Computed values

BiAlO3 (Pcca) was studied in HSE06 hybrid DFT, where its calculated band gap equals 3.54 eV.

NiHf8C4S8 (No. 156) was studied in DFT (PBEsol), where its calculated band gap equals 0.00 eV.

Within G0W0 with spin-orbit coupling, Ga6SnIO13F3 (Cm) is found to have a calculated band gap of 2.37 eV.

Within HSE06 hybrid DFT, Hf24Ti7OsO64 (No. 8) is found to have a calculated band gap of 2.27 eV.

Within HSE06 hybrid DFT, LiGdMg6Ga8Al8O32 (P1) is found to have a calculated band gap of 5.35 eV.

FrCsS (No. 129) was studied in HSE06 hybrid DFT, where its calculated band gap equals 2.58 eV.

Within r2SCAN meta-GGA, Al3GeP2 (No. 119) is found to have a calculated band gap of 0.00 eV.

CuInW2O8 (No. 15) was studied in HSEsol, where its calculated band gap equals 2.00 eV.

Within r2SCAN+D4, ZrTe2 (No. 186) is found to have a calculated band gap of 0.00 eV.

Within HSE06 hybrid DFT, Sm6MoO12 (R-3) (remark: 4f levels left out) is found to have a calculated band gap of 3.70 eV.

Within DD-r2SCANH with spin-orbit coupling, Ba5Ta4O15 (No. 164) is found to have a calculated band gap of 5.26 eV. Experimentally, it has a band gap of 4.06 eV (undoped).

Within r2SCANh, TlSb31O48 (No. 1) is found to have a calculated band gap of 2.04 eV.